Relaxed structures from a DFT study of these cases:
- bulk wurtzite AlN; stress-free
- bulk bcc W; stress-free
- a shorted capacitor of wurtzite AlN (0001) between W(110) electrodes; 8 cation planes thick, bcc W strained to fit the film, abrupt single-domain model

They can include metastable forms, forms that only their symmetry keeps from distorting, and reference structures, such as a clean host or a free molecule. Many lattices were held, and may come from another functional. Learned potentials proposed many of the starting structures, and made any amorphous part.

A periodic stack of film and electrode (40 Al, 39 N and 30 W atoms), relaxed in r2SCAN+rVV10 with its third lattice vector free:
109
Lattice="0 5.3705 0 -7.7517 2.6853 0 4.2568 -0.8417 31.567" pbc="T T T"
Al -4.589 2.615 0.007
Al -3.046 5.352 0.001
N -4.595 2.673 1.89
N -1.489 2.694 1.866
N -6.163 5.329 1.864
N -3.04 5.339 1.913
N 0.067 5.349 1.877
Al -1.493 0.888 2.439
Al -4.6 6.233 2.442
Al -6.146 3.557 2.474
Al -3.038 3.563 2.475
Al 0.058 3.561 2.461
N -1.486 0.88 4.351
N -6.141 3.56 4.367
N -3.04 3.554 4.371
N 0.063 3.562 4.361
N -4.597 6.244 4.351
Al -4.591 2.66 4.942
Al -1.487 2.664 4.942
Al -6.14 5.352 4.944
Al -3.039 5.352 4.927
Al 0.058 5.352 4.941
N -4.59 2.663 6.842
N -1.488 2.664 6.842
N -6.139 5.351 6.844
N -3.039 5.351 6.836
N 0.06 5.35 6.842
Al -1.49 0.874 7.422
Al -6.14 3.56 7.421
Al -3.039 3.561 7.417
Al 0.061 3.56 7.423
Al -4.588 6.245 7.424
N -1.49 0.877 9.325
N -6.137 3.56 9.32
N -3.039 3.561 9.321
N 0.06 3.56 9.321
N -4.587 6.247 9.327
Al -4.589 2.668 9.903
Al -1.49 2.668 9.902
Al -3.038 5.349 9.902
Al -6.141 5.35 9.903
Al 0.064 5.351 9.9
N -4.589 2.67 11.813
N -1.492 2.668 11.813
N -3.039 5.345 11.808
N -6.142 5.353 11.795
N 0.063 5.352 11.789
Al -1.481 0.869 12.383
Al 1.601 0.883 12.393
Al -3.04 3.56 12.381
Al 0.067 3.57 12.391
Al -4.594 6.242 12.382
N -1.488 0.866 14.261
N 1.598 0.887 14.278
N 0.063 3.573 14.275
N -4.582 6.246 14.263
Al -4.654 2.65 14.908
Al -1.427 2.632 14.91
Al 1.616 2.672 14.924
Al 0.053 5.347 14.945
Al -3.034 5.405 14.922
N -4.604 2.689 16.735
N -1.5 2.656 16.736
N 1.624 2.703 16.78
N -3.03 5.323 16.754
N 0.043 5.362 16.817
Al -3.055 3.516 17.447
Al -1.514 0.88 17.531
Al 1.576 0.93 17.487
Al 0.056 3.557 17.47
Al -4.539 6.28 17.458
W 2.408 0.535 20.042
W -2.875 1.516 19.991
W -0.269 2.383 20.008
W 2.337 3.229 20.011
W -0.225 5.064 19.953
W -2.811 4.206 20.056
W 1.058 1.469 22.226
W -1.523 3.271 22.221
W 1.051 4.159 22.231
W -4.11 5.065 22.247
W -1.513 5.959 22.236
W -4.104 2.37 22.259
W 2.346 0.583 24.478
W -2.815 1.479 24.484
W -0.228 2.374 24.483
W 2.345 3.268 24.479
W -2.815 4.163 24.488
W -0.233 5.059 24.46
W 1.056 1.468 26.7
W -4.101 2.347 26.728
W -1.519 3.289 26.707
W 1.068 4.159 26.717
W -4.113 5.039 26.722
W -1.53 5.977 26.723
W 2.389 0.448 28.932
W -0.253 2.478 28.933
W 2.281 3.177 28.932
W -2.839 4.202 28.894
W -2.79 6.829 28.906
W -0.242 5.166 28.955
N -1.894 2.662 30.844
N 1.188 2.737 30.925
N -3.401 5.437 30.881
N 2.73 0.072 31.09
N -0.328 5.365 31.103
Al 2.761 1.854 31.515
Al -1.873 4.49 31.522
Al -3.465 1.846 31.553
